First-principles data

Within r2SCAN+U, Mg₁₁V₅O₁₆ [P4/mmm] is found to have a bulk modulus K of 173 GPa.